Simulation summary

- Na2TlInI4 in P2/m: HSE06+BSE n at 589 nm including e–h interaction 2.503
- chalcopyrite LiGaSe2: HSE06+BSE n at 589 nm including e–h interaction 2.650
- ScGaO3 in Pcca, orthorhombic: HSE06+BSE n at 589 nm including e–h interaction 2.018
- wurtzite MgSe in P63mc, hexagonal, -1% biaxial strain in the (0001) plane: G0W0+BSE n at 589 nm including e–h interaction 2.210 [measured: unstrained MgSe (phase not stated): refractive index 2.44 (at 589 nm)]
- TlBiF4 in P4/mmm, tetragonal: HSE06+BSE n at 589 nm including e–h interaction 2.078
- GeSi5C6 in P3m1, trigonal: G0W0+BSE n at 589 nm including e–h interaction 2.622
- TlF in P4/nmm, tetragonal, at 0.5 GPa: HSE06+BSE n at 589 nm including e–h interaction 2.625 [measured: TlF (Pbcm) at ambient pressure: refractive index 2.055 (at 589 nm)]
- GaAl3N4 in Amm2, +2% uniaxial strain along [100]: G0W0+BSE n at 589 nm including e–h interaction 2.251